Calculated properties

bare ruthenium(0001), reaction HfCl4 → HfCl3* + Cl* at a full inhibitor layer of pivalic acid (bound by tBuCOOH → C5H9O2* + ½ H2; 3.8 per nm²), 1.57 nm² supercell, gas pressure 10 Pa
functional: transition-state theory on rev-vdW-DF2//r2SCAN+rVV10
remark: not checked against measurements; from a constrained structure, not a true saddle; the top may be a constrained point on the way into the layer; with estimated vibrations
log10 of the site-normalized net reaction rate in s⁻¹ at 150 °C, with competing channels neglected: -1.2
log10 of the site-normalized net reaction rate in s⁻¹ at 250 °C, with competing channels neglected: -1.5
log10 of the site-normalized net reaction rate in s⁻¹ at 350 °C, with competing channels neglected: -3.1

a-InGaZnO4 obtained at a quenching rate of 3 K ps⁻¹, O atom (neighbours Ga at 1.86 Å (which has 4 O), Ga at 1.91 Å (5 O), Zn at 2.00 Å (4 O)), defect-free, melt-quenched sample 3, broadened by 1 eV, energy scale aligned to the experimental peak of ZnO
functional: r2SCAN with a full core hole
remark: such values missed their lab check; a learned potential made the glass
rising-edge energy at 0.25 Mb in the O K-edge absorption spectrum: 532.48 eV
E_centroid (O K-edge XAS, 528–548 eV): 538.66 eV
location of the 1st of 3 maxima in the O K-edge absorption cross-section: 534.9 eV
position of the 2nd of 3 oxygen K-edge absorption peaks: 538.7 eV
O K-edge absorption peak energy (3rd of 3 peaks): 540.5 eV

thermal atomic layer deposition of Al3Ta on Al-terminated Al3Ta(110) using TaCl5 followed by Al(CH3CH(CH2)CH3)3, doses: 10 Pa for 2 s then 100 Pa for 10 s, with 5 s purges
functional: a mean-field microkinetic model on r2SCAN+rVV10//rev-vdW-DF2 (worse than guessing on published processes)
remark: this model missed its lab check; saturation is unsure, as dense layers rebuild the surface; no growth of Al3Ta, with solid TaC favoured; that may be false, as this functional puts deposition too far uphill; the co-reactant alone keeps depositing its own metal; not yet steady
net growth per cycle (GPC) of Al at 100 °C: 0.063 atoms/nm²
net growth per cycle (GPC) of Ta at 100 °C: 0.021 atoms/nm²

freestanding HfO2 membrane with (010) faces and 6 cation layers, derived from the polar oIII polymorph (Pca2_1), polar direction c, surface excess of 1 O per 26 Å² on each side, as peroxo species
functional: one-shot HSE06 on r2SCAN+rVV10 orbitals and geometries
remark: not checked against measurements
surface energy (mean of both faces, relative to the crystal and free O2 at 0 K): 2.07 J/m²
energy with respect to the bulk monoclinic (P21/c) phase and isolated O2 at 0 K: 639.3 meV per cation
parent bulk phase energy with the monoclinic (P21/c) bulk set to zero: 71.9 meV per cation
E_ads per O bound as peroxide (vs. bare film + O2, negative if favorable): 0.227 eV
change in ionization potential relative to the bare film (from the bulk VBM, averaged over both surfaces): -0.03 eV

α-cristobalite SiO2(101) surface with 4.9 single silanols/nm², etch step (*O)3Si(SH) + H2O(g) → (*O)2Si(OH)(SH) + *OH (H2O breaking the Si-O back bond), periodic slab with a lateral area of 1.63 nm²
functional: r2SCAN+rVV10
Si–O distance of the newly created bond at the product geometry: 1.63 angstrom
O–H distance of the newly created bond at the product geometry: 0.98 angstrom

cubic CoAl (cobalt monoaluminide) [No. 221], freestanding 4.99-nm-thick (110)-oriented thin film, [001] transport, 25 ML slab, 300 K
functional: RPBE on rescaled PBEsol geometries
remark: not checked against measurements
ballistic-limit G/W (chemical potential shift Δμ = -0.2 eV): 28.6 G₀/nm
ballistic-limit G/W (chemical potential shift Δμ = -0.1 eV): 29.1 G₀/nm
ballistic-limit G/W (chemical potential shift Δμ = +0.1 eV): 39.2 G₀/nm
ballistic-limit G/W (chemical potential shift Δμ = +0.2 eV): 53.5 G₀/nm

an isolated pair of neutral Ti and Cd atoms, lowest electronic state found, relative to the separate atoms
functional: scalar-relativistic ωB97M-V
remark: not checked against measurements
interatomic potential at 0.7 Å: 574.7 eV
interatomic potential at 0.8 Å: 342.4 eV
interatomic potential at 0.9 Å: 214.5 eV
interatomic potential at 1 Å: 139.3 eV
interatomic potential at 1.1 Å: 92.43 eV
interatomic potential at 1.2 Å: 62.20 eV

aqueous Si–N hydrolysis of the Si(NH2)(OH)2-NH2 cluster model of SiN_x with water as the attacking species, associative reaction in pure water with 3 more waters included explicitly, alternative to the lowest route found
functional: LC-ωPBE-D3(BJ)/SMD//B3LYP-D4
remark: this method missed its lab check; ωB97M-V's Si-N barriers are far below those from measured etch rates
overall free-energy barrier ΔG‡ (25 °C, largest climb from the reactants or any earlier minimum): 55.5 kJ/mol